First-principles data

We ran r²SCAN on a Zn atom (bonded to 4 O; to 5 O without the defect; 2.07 Å from the defect) at an O vacancy (charge 0; the missing O was bonded to 1 In, 1 Ga and 2 Zn; nearest metals Zn at 2.1 Å, Ga at 2.2 Å, In at 2.3 Å, Zn at 2.4 Å and Zn at 3.0 Å) in low-density amorphous structure of InGaZnO₄ at 4.75 grams per cubic centimetre (remark: not checked against measurements; a learned potential made the glass; with the core hole its sign may differ) and found that its initial-state Zn 1s binding-energy shift (relative to its element's mean in the defect-free film) is 0.25 eV and its initial-state Zn 1s binding-energy shift (relative to the same atom without the defect) is 0.68 eV.